Computed values

With LDA, we obtain for Mn (R-3m) (at 15 GPa) a lowest optical phonon at the zone centre (negative if imaginary) of 149.5 cm⁻¹.
With SevenNet-0 (machine-learned potential), we obtain for Co<sub>2</sub>In<sub>2</sub>Ge (#164) a volume of 16.3 Å³/atom.